Task: estimate the r2SCAN result for HgCdSi$_2$As$_4$ in No. 7.
Answer: E$_b$ (hydrogenic donor) 2.9 meV, hydrogenic donor radius 148.7 Å and static relative permittivity ε$_r$ screening a point charge 16.5

Task: estimate the r2SCAN result for Li3HgZn2In3S9 in Cm.
Answer: E$_b$ (hydrogenic donor) 6.8 meV, hydrogenic donor radius 45.8 Å and static relative permittivity ε$_r$ screening a point charge 23.2

Q: What does r2SCAN give for Sr$_2$CdS$_3$ in No. 164?
A: The E$_b$ (hydrogenic donor) is 21.4 meV, the hydrogenic donor radius is 21.8 Å and the static relative permittivity ε$_r$ screening a point charge is 15.3.

Q: What does r2SCAN give for cubic dicalcium silicide?
A: The E$_b$ (hydrogenic donor) is 25.6 meV, the hydrogenic donor radius is 17.4 Å and the static relative permittivity ε$_r$ screening a point charge is 16.1.

Q: What does r2SCAN give for Ga$_7$SiCN$_7$ in No. 160?
A: The E$_b$ (hydrogenic donor) is 28.4 meV, the hydrogenic donor radius is 24.1 Å and the static relative permittivity ε$_r$ screening a point charge is 10.5.

Task: estimate the r2SCAN result for Sr$_4$Ti$_3$GeO$_{12}$ in No. 229.
Answer: E$_b$ (hydrogenic donor) 1.4 meV, hydrogenic donor radius 34.9 Å and static relative permittivity ε$_r$ screening a point charge 146.2

Q: What does r2SCAN+rVV10 give for SrMgTe$_2$ in No. 62?
A: The E$_b$ (hydrogenic donor) is 24.9 meV, the hydrogenic donor radius is 16.3 Å and the static relative permittivity ε$_r$ screening a point charge is 18.1.

Q: What does r2SCAN give for MgCdHf2N4 in P2/c?
A: The E$_b$ (hydrogenic donor) is 1.0 meV, the hydrogenic donor radius is 78.0 Å and the static relative permittivity ε$_r$ screening a point charge is 87.3.

Q: What does r2SCAN give for HoCd2NbO6 in P21?
A: The E$_b$ (hydrogenic donor) is 17.9 meV, the hydrogenic donor radius is 16.3 Å and the static relative permittivity ε$_r$ screening a point charge is 24.7.

Task: estimate the r2SCAN+rVV10 result for Sr5Mg8Hg4PbAs12 in C2/m.
Answer: E$_b$ (hydrogenic donor) 7.8 meV, hydrogenic donor radius 34.2 Å and static relative permittivity ε$_r$ screening a point charge 26.6

Task: estimate the r2SCAN+rVV10 result for NaHg$_2$InS$_4$ in No. 121.
Answer: E$_b$ (hydrogenic donor) 11.6 meV, hydrogenic donor radius 45.0 Å and static relative permittivity ε$_r$ screening a point charge 13.8

Task: estimate the r2SCAN+rVV10 result for MgZrS$_3$ in No. 148.
Answer: E$_b$ (hydrogenic donor) 55.8 meV, hydrogenic donor radius 5.5 Å and static relative permittivity ε$_r$ screening a point charge 22.5

Q: What does r2SCAN give for BaLaBiZnO$_6$ in No. 7?
A: The E$_b$ (hydrogenic donor) is 16.0 meV, the hydrogenic donor radius is 19.1 Å and the static relative permittivity ε$_r$ screening a point charge is 23.3.

Task: estimate the r2SCAN+rVV10 result for ordered Hg$_{0.5}$Zn$_{0.5}$Se in No. 122.
Answer: E$_b$ (hydrogenic donor) 2.6 meV, hydrogenic donor radius 174.7 Å and static relative permittivity ε$_r$ screening a point charge 16.0

Task: estimate the r2SCAN result for Pb3SnO6 in R3.
Answer: E$_b$ (hydrogenic donor) 17.1 meV, hydrogenic donor radius 9.0 Å and static relative permittivity ε$_r$ screening a point charge 45.4

Task: estimate the r2SCAN+rVV10 result for MgIn$_2$Se$_2$S$_2$ in No. 74.
Answer: E$_b$ (hydrogenic donor) 9.8 meV, hydrogenic donor radius 54.2 Å and static relative permittivity ε$_r$ screening a point charge 13.5